Computed values

We ran r2SCAN+D4 on In9Ga3SbSe11 (P-62m) (middle pair) and found that its pair binding energy (negative = bound) is -0.238 eV. When Pb₃Se₂Te (110) (P2/m) (film 11.4 angstroms in thickness) is calculated with mBEEF (remark: doubtful: it includes the strain energy of another functional's geometry), the E_surf is 0.3 J m⁻². We ran r2SCAN-L on AsLaSbY (R3m) and found that its density of states N(E) averaged over approximately E_F ± 0.2 eV is 0.102 states/eV per atom. We ran DFT-PBEsol on As₃Ba₄La₄Sb (Amm2) (remark: doubtful: it relaxed to a cell whose proportions differ from the given one's by over 8%) and found that its polycrystalline longitudinal elastic wave velocity v_l is 3.118 km s⁻¹, its transverse elastic wave velocity in the polycrystal is 1.640 km s⁻¹ and its θ_D^el is 170.2 K. When CaCu₄Mg₂ (101) (I4/mcm) (film 11.1 angstroms in thickness) is calculated with DFT-r2SCAN, the electron work function is 3.7 eV. We ran MACE-MPA-0 (machine-learned potential) on In₂IrO₆ (Pnnm) (remark: without LO-TO splitting) and found that its ω_max(Γ) is 661 cm-1. When Co₂Ni₂Pd (001) (I4/mmm) (film 8.8 angstroms in thickness) is calculated with DFT-PBEsol, the E_surf is 2.5 J m⁻². When Ag₇Pd₂ (0001) (P-31m) (film 20.8 angstroms in thickness) is calculated with MS1 (remark: doubtful: it includes the strain energy of another functional's geometry), the E_surf is 0.9 J m⁻².